Computed values

* isolated slab with 6 metal-atom layers built from bulk ferroelectric Pca21 ZrO$_{2}$ in the (001) orientation, polar axis ∥ c, biaxial strain ε = -1.5%, 1 × (OH⁻ on the +P face, H⁺ on the −P face) added per 26 Å² surface cell: r2SCAN on r2SCAN+rVV10 geometries (remark: not checked against measurements; sensitive to the arrangement of H) vacuum level (VL) offset of the +P face with respect to the −P face -0.48 eV
* isolated slab with 3 metal-atom layers built from bulk ferroelectric Pca21 HfO$_{2}$ in the (001) orientation, c-axis polarization, per 26 Å² cell: 1 extra OH⁻ on the positive side, 1 extra H⁺ on the negative side: LDA on r2SCAN+rVV10 geometries (remark: not checked against measurements; sensitive to the arrangement of H) vacuum level (VL) offset of the +P face with respect to the −P face -0.17 eV